DFT results

An In atom (with a share of the trapped electrons; neighbours O at 2.16, 2.19, 2.35 and 2.44 Å; nearest metal In at 2.97 Å; 4.5 Å from the defect) at interstitial H (charge -1; as a hydroxyl; nearest metals Zn at 2.5 Å, In at 2.7 Å, Zn at 2.7 Å, Ga at 3.0 Å and Zn at 3.2 Å) in a-InGaZnO4 (low density, 5.24 g/cc) was studied in LAK on r2SCAN geometries (remark: such values missed their lab check, which had only other elements; a learned potential made the glass; metals trap two of the electrons, and in HSE06 such forms are almost never as stable as charge +1; includes a lasting rearrangement of the glass), where its quadrupole coupling C_Q of ¹¹⁵In equals -258 MHz and its field-gradient asymmetry η equals 0.64. Mn solute at the Σ5 (310)[001] STGB in bcc Mo (substituting for Mo, 6.37 solute atoms per nm²) was studied in DFT-r2SCAN (remark: the functionals differ on the solute's moment), where its magnetic moment of the Mn solute equals 2.97 μB. Within CCSD(T)//PBE0-D3(BJ), the gas-phase reaction PdMe2(tmeda) → PdMe(tmeda) + Me (tmeda: tetramethylethylenediamine) (remark: not checked against measurements) is found to have a bond dissociation enthalpy at 298 K of 271.0 kJ/mol. wurtzite GaN with Ca on 25% of the cation sites and Si on 25% of the cation sites (stress-free, one quasi-random Ga24Ca12Si12N48 cell, single domain) was studied in DFT-r2SCAN (remark: not checked against measurements), where its piezoelectric constant e33 equals 1.20 C/m², its piezoelectric constant e31 equals -0.33 C/m², its piezoelectric constant e15 equals -0.20 C/m² and its piezoelectric constant e31,f of a clamped film equals -0.81 C/m². Within ωB97M-V/SMD//B3LYP-D4, the TS2 structure for aqueous-phase Si–Ge scission of SiF3-GeH3 (a molecular model of SiGe) by the OH⁻ anion (3 further explicit waters, etchant at 1 mol/L, associative path; at this point: 2 H transfers) is found to have a Si-Ge Wiberg bond order (bond to the leaving group) of 0.88, an intrinsic atomic orbital charge on the central Si of 1.70 e and an intrinsic atomic orbital charge on the leaving Ge of 0.12 e. Within PBEsol on r2SCAN geometries, S on Ta's site at the top of the slip by 1/2[1-11] on (110) in tantalum (space group Im-3m) (remark: not checked against measurements; a lower structure may be missing) is found to have a segregation energy (on the site nearest the fault plane, negative if bound) of -0.717 eV. AlH* → Al* + H* on IrAl(110) (Al/Ir termination) was studied in harmonic transition-state theory on optB88-vdW//rev-vdW-DF2 (remark: the same calculation in rev-vdW-DF2 missed its lab check on barriers; an earlier saddle may be higher; only an estimate, as no saddle converged), where its log10 of the forward rate constant in s⁻¹ (200 °C) equals 8.6, its log10 of the forward rate constant in s⁻¹ (300 °C) equals 9.4, its log10 of the forward rate constant in s⁻¹ (400 °C) equals 10.0 and its log10 of the backward rate constant in s⁻¹ (300 °C, per site at unit coverages) equals 8.8. Within LAK on r2SCAN geometries, an In atom (neighbours O at 2.07, 2.10 and 2.14 Å; nearest metal Ga at 2.98 Å; 2.22 Å from the defect) with the most spin in its sphere at an O vacancy holding one H (charge 0; as H on metal; the missing O was bonded to 2 In and 2 Ga; nearest metals Ga at 1.9 Å, Ga at 2.1 Å, In at 2.2 Å, In at 2.6 Å and Ga at 3.4 Å) in amorphous InGaO_x (In/Ga = 2/1) (remark: not checked against measurements; a learned potential made the glass; it may ionize in a larger cell; the isotropic part lacks core polarization; this form is never the stable one in HSE06) is found to have an isotropic ¹¹⁵In hyperfine coupling of 4727 MHz, a principal ¹¹⁵In hyperfine value (smallest in size) of 4633 MHz, a principal ¹¹⁵In hyperfine value (middle in size) of 4637 MHz and a principal ¹¹⁵In hyperfine value (largest in size) of 4912 MHz. An O atom (bonded to 3 In; 3.87 Å from the defect) at interstitial H (charge +1; as a hydroxyl; nearest metals In at 2.6 Å, In at 2.7 Å, In at 2.7 Å, In at 2.8 Å and In at 3.0 Å) in amorphous InZnO_x (In/Zn = 5/1) was studied in DFT-r2SCAN (remark: not checked against measurements; a learned potential made the glass; without the cell's charged background, about 0.2 eV higher per unit of positive charge; with the core hole its sign may differ), where its initial-state O 1s binding-energy shift (relative to its element's mean in the defect-free film) equals -0.04 eV and its initial-state O 1s binding-energy shift (relative to the same atom without the defect) equals 0.11 eV. The reaction N-SiH2Cl* + NH2 → N-SiHCl* + NH3 (hydrogen abstraction by a radical; following N-H* + SiH2Cl2 → N-SiH2Cl* + HCl; the grafted Si is bonded to one NH of the surface) on β-Si3N4(0001) surface with 6.0 NH2/nm² and 6.0 NH/nm² (1.50 nm² cell) was studied in HSE06-D3(BJ)//r2SCAN+rVV10 (remark: not checked against measurements), where its activation barrier (from the adsorbed state) equals 0.10 eV, its transition-state energy (relative to the separated reactants) equals -0.12 eV, its reverse barrier (from the adsorbed products) equals 1.01 eV and its overall barrier (largest rise from any state to a later one, desorption included) equals 0.23 eV. Within r2SCAN+rVV10, a gain peak (mostly the Ge-H stretch of GeH bonded to Ge and Si) in the infrared difference spectrum (after less before, reacting groups only, field normal to the surface, 20 cm-1 line width) of the step GeH3* → GeH* + H2(g) (at the two atoms of one dimer (Ge-GeH3 and Ge-H)) on otherwise H-covered Si(001)-2×1 (2.4 nm² cell) (remark: not checked against measurements; this method's intensities are noisy on Si and Ge, and weak ones by twofold or more; the product may have lower forms) is found to have an infrared intensity gained (per cell, as that of one line of the same height) of 16 km/mol. Within DFT-r2SCAN, an added K atom in a-La2Si2O7 (charge +1, mean over cells' lowest sites) (remark: a learned potential made the glass) is found to have a Bader charge of K of 0.84 e and a net spin moment of 0 μB. Interstitial W in In4AsP3 (space group P-43m) (an ordered alloy, with the pure elements as reservoirs) was studied in r2SCAN+rVV10 with HSE06 band edges (remark: a lower state may be missing; not checked against measurements), where its formation energy with Fermi level in mid gap equals 4.69 eV and its most stable charge with Fermi level in mid gap equals 2 e. Within rev-vdW-DF2, N transfer from adsorbed HfNF to the Hf/N-terminated HfN(100) surface to give HfF* and N* (remark: this method puts whole depositions too far uphill; the program warned about an electronic state) is found to have a reaction energy (each species adsorbed separately) of 2.92 eV. Within r2SCAN+rVV10, atomic F adsorbed on Cu(100), with half a layer of Cl in fourfold hollows (c(2×2)) (coverage 0.99 per nm²) is found to have a deformation energy of the surface of 0.50 eV, an interaction energy of the deformed adsorbate and surface of -3.68 eV, a nonlocal dispersion term of the adsorption energy of -0.13 eV, a zero-point energy change on adsorption of 0.05 eV and a highest harmonic wavenumber of the adsorbate of 325 cm-1. the aqueous conversion of [Au(C2H3N3)(H2O)3]³⁺ (square planar, singlet, ligand bound by 1 ring N, protonated at ring N) to [Au(C2H4N3)(OH)(H2O)2]³⁺ (square planar, singlet, ligand bound by 1 ring N, protonated at ring N ×2) (balanced by liquid water; ligand, in any protonation state: 1,2,4-triazole) was studied in LC-ωPBE-D3(BJ)/SMD//B3LYP-D4 with no outer waters (remark: not checked against measurements), where its standard Gibbs energy change at 25 °C equals -8.2 kJ/mol. A C atom (in C4H10Al; bonded to 2 H, C and Al; one of 2 alike) of reacted AlEt3 (split into C4H10Al (on Ge) and C2H5 (on Si)) on buckled-dimer Si0.5Ge0.5(100)p(2×2) surface without adsorbates (coverage 0.82 per nm²) was studied in PBEsol ΔSCF on r2SCAN+rVV10 geometries (remark: not checked against measurements; one random arrangement of the alloy; other products may be lower), where its core-level C 1s binding-energy shift (relative to C bonded to 2 H, C and Al in gaseous AlEt3) equals -0.92 eV. the gas-phase dissociative ionization e⁻ + SiMe2(OH)2 → SiMe(OH)2⁺ + CH3 + 2 e⁻ was studied in r2SCAN-D4//ωB97X-D3(BJ) (remark: not checked against measurements), where its thermochemical threshold energy at 0 K equals 10.16 eV. Within transition-state theory on PBE0-D3(BJ) on r2SCAN+rVV10 geometries, one He atom in densified SiO2 glass (remark: not checked against measurements; the glass is a bond-switching model; uncertain by an order of magnitude or more; a real film may be far more permeable) is found to have a log10 of the permeability in mol/(m s Pa) (dilute gas, 25 °C, median over 5 cells) of -22.1, a log10 of the permeability in mol/(m s Pa) (dilute gas, 200 °C, median over 5 cells) of -18.8, a log10 of the permeability in mol/(m s Pa) (dilute gas, 400 °C, median over 5 cells) of -17.1 and a log10 of the permeability in mol/(m s Pa) (dilute gas, 900 °C, median over 5 cells) of -15.4. the gas-phase electron–SnClBr2 collision process yielding the SnClBr⁺ fragment ion, a neutral Br atom and 2 free electrons was studied in CCSD(T)//ωB97X-D3(BJ) (remark: not checked against measurements), where its thermochemical threshold energy at 0 K equals 11.06 eV. Within rev-vdW-DF2, the reaction cyclo[CH(SiI)CHCHCHCH]* → cyclo[CH(Si)CHCHCHCH]* + I* on Si-terminated hexagonal MoSi2(10-11) (remark: this method missed its lab check) is found to have an activation barrier from the adsorbed reactant of 0.48 eV. A F interstitial defect in monoclinic hafnia (space group P21/c) (net spin 2 μB at charge +1 and 1 μB at charge 0, in a metastable form at charge 0) was studied in HISS (remark: the same atoms are lower as another defect; the host also self-traps holes; such values missed their lab check), where its vertical photoionization energy (hole release from charge +1) equals 2.84 eV. the decomposition of surface-bound CO2 to surface-bound CO and O on Ru(0001) already carrying 5.9 O adatoms per nm² (1.02 nm² cell) was studied in r2SCAN+rVV10//rev-vdW-DF2 (remark: the same calculation in rev-vdW-DF2 missed its lab check on clean surfaces' barriers; the barrier may be too high, as the path starts above the reactants' lowest state), where its activation barrier from the adsorbed reactant equals 0.88 eV, its reverse activation barrier from the separately adsorbed products equals 1.71 eV and its energy of the transition state relative to the gas-phase reactant equals 0.39 eV. Within r2SCAN-D4//PBE0-D3(BJ), the gas-phase reaction CH3C(CH2)NC(CH3)NCCH2 → CH3C(CH2)NCCH2 + CH2CNH (remark: not checked against measurements) is found to have a reaction enthalpy at 298 K of 120.0 kJ/mol.